Formula, Space group, Case, Functional, Shortest distance between the two Pd atoms [Å]
PdHf7N8, "Cm, No. 8", near configuration, GGA-PBEsol, 2.697